Simulation summary

According to DFT-HSE06, an O vacancy with added 2 H near the interface of amorphous HfO2 on amorphous InGaZnO4 (2.4 Å into the amorphous InGaZnO4 from interface 1) (remark: one site in one model; the passivant doesn't stay bonded at the defect) has a net spin moment (charge state +4) of 0.00 μB.